Simulation summary

## Pd3Pt3Ga2 (Pmmm, orthorhombic)
r2SCAN results
interband ε2 (0.5 eV): 32
interband ε2 (0.75 eV): 31
interband ε2 (1 eV): 29
interband ε2 (1.25 eV): 24
interband ε2 (1.5 eV): 27
interband ε2 (2 eV): 38

## Sc4AuCSb (Cmcm, orthorhombic)
r2SCAN results
interband ε2 (0.5 eV): 37
interband ε2 (0.75 eV): 32
interband ε2 (1 eV): 20
interband ε2 (1.25 eV): 17
interband ε2 (1.5 eV): 15
interband ε2 (2 eV): 12

## Y7Ge3N2 (Cmmm, orthorhombic)
r2SCAN results
interband ε2 (0.5 eV): 37
interband ε2 (0.75 eV): 26
interband ε2 (1 eV): 23
interband ε2 (1.25 eV): 17
interband ε2 (1.5 eV): 13
interband ε2 (2 eV): 11

## HfFeNi4 (F-43m, cubic)
r2SCAN results
interband ε2 (3 eV): 16
interband ε2 (5 eV): 7.4